Computed values

| Formula | Space group | Case | Theory | Remark | Result |
|---|---|---|---|---|---|
| 3C-SiC | F-43m | Er on C's site, charge +3, Er relaxed off the site, like an interstitial beside a vacancy | PBEsol (partly with r²SCAN force constants) + T-matrix | not checked against measurements; the defect's scattering is probably a little low; a charged defect's resonance can depend on the cell's size; from a small supercell, whose images affect the defect strongly | lowest phonon scattering resonance frequency (sharp or broad) from phase-shift analysis 2.2 THz |
| gas-phase dissociative electron attachment e⁻ + SbCl2(NEtMe) → SbCl2 + NEtMe⁻ | - | - | ωB97M-V//ωB97X-D3(BJ) | not checked against measurements | thermodynamic energy threshold E_thr at 0 K 1.78 eV |